When missing O atom near the interface of amorphous Al₂O₃ with amorphous InGaZn₄O₇ (1.0 Å from interface 1 on the amorphous InGaZn₄O₇ side) is calculated with r2SCAN (remark: one site in one model; a metastable level in HSE06; the glass itself may hold the carrier; the same calculation in HSE06 missed its lab check), the +1/0 CTL referenced to the VBM of amorphous InGaZn₄O₇ is 1.12 eV.
When hydrogen interstitial close to the amorphous HfO₂/amorphous InGaZn₄O₇ interface (distance to interface 1 = 2.7 Å, in a-HfO₂, CN(O) = 1 at q = +1, CN(Ga) = 1 and CN(Zn) = 1 at q = -1) is calculated with TASK (remark: one site in one model; a metastable level in HSE06; its depth differs with its charge; the same calculation in HSE06 missed its lab check), the 0/-1 CTL referenced to the VBM of amorphous InGaZn₄O₇ is 0.36 eV.